DFT results

ScSi2TaO8 [I-4m2], (110) biaxial strain, ε = -0.75% / PBE / calculated bandgap: 3.7 eV
BiCl3 [Pm-3m], +2% biaxial strain in the (001) plane, other dimensions held / PBEsol / calculated bandgap: 1.1 eV
MoWS2Te2 [P-6m2] / rVV10 / calculated bandgap: 0.0 eV
Ru2GeO [P-6m2] / WC / calculated bandgap: 0.0 eV